DFT results

Crystal	Space group	Case	Functional	Remark	Result
Pd$_4$Ge	Cmmm	neutral $\mathrm{Pd_{Ge}}$, supercell size: 30 atoms	r²SCAN	-	mean outward displacement of first-shell atoms from the defect site 0.101 Å; largest displacement magnitude among host-lattice atoms 0.122 Å
WRuNi$_2$	I4/mmm	(100) surface plane, 5.4 Å slab	WC	-	WF 4.38 eV
ZrIn$_6$	Fm$\bar{3}$m	neutral $\mathrm{He_{i}}$, supercell size: 28 atoms	GGA-PBEsol	-	density of states within about 0.4 eV of the Fermi energy 0.517 states/eV per atom
ordered In$_{0.5}$Ga$_{0.5}$As	R3	-	r²SCAN	-	a-axis length 10.22 Å; cell parameter along the c axis 12.46 Å
Hf3Ta2NbC6	P-3m1	neutral Hf vacancy (site 1 of 2), 36-atom cell	r2SCAN+D3(BJ)+SOC	-	density of states within about 0.4 eV of the Fermi energy 0.229 states/eV per atom
In$_2$AlAsSb$_2$	I$\bar{4}$m2	(100) surface plane, 4.4 Å slab	r2SCAN+rVV10	-	E$_{vac}$ − E$_{VBM}$ 5.08 eV
FePtCu$_2$	P4mm	-	PBEsol+DMFT	-	largest persistent d-electron local moment in the paramagnet 2.413 μ_B; largest instantaneous d-shell moment m$_{inst}$ 2.675 μ_B
FrKI$_2$	R$\bar{3}$m	(10$\bar{1}$0) surface plane, 12.0 Å slab	HSE	-	theoretical minimum vertical band gap 3.263 eV
Ti$_3$C$_2$O	C2/m	substitutional vanadium impurity at the titanium site (site 1 of 2), sublattice concentration 1/18	GGA-PBEsol	-	energy of substitution 1.14 eV
CuCr$_2$Te$_4$	I4$_1$/amd	$\mathrm{Fe_{Cu}}$, sublattice concentration 1/4	SevenNet-0 (machine-learned potential)	-	energy of substitution 0.79 eV
Al4PAs3	P3m1	(11-20) surface, 4.0 Å film	GGA-PBEsol	-	theoretical band-gap energy 2.02 eV
BaZnP	-	thin film exposing the (010) face, ~12 Å thick, indexed on the ordered crystal's axes, outermost Zn replaced by Hg	HSEsol	-	theoretical band-gap energy 0.64 eV
Mg$_3$BN$_3$	P4/mmm	$\mathrm{Ni_{B}}$, sublattice concentration 1/4	GGA-PBEsol	-	energy of substitution 3.09 eV
ordered Sn$_{0.25}$Ge$_{0.75}$	C2	neutral $\mathrm{V_{Ge}}$ (site 5 of 5), supercell size: 36 atoms	GGA-PBEsol	doubtful: it relaxed to a cell whose proportions differ from the given one's by over 8%	density of states within about 0.4 eV of the Fermi energy 0.221 states/eV per atom
TiSn$_2$S$_2$Te$_4$	C2/m	-	rev-vdW-DF2	-	density of states within about 0.4 eV of the Fermi energy 0.461 states/eV per atom
Mg$_3$Sc$_4$Hf	P4/mmm	(110) surface plane, 4.5 Å slab	HSE	-	theoretical band-gap energy 0.00 eV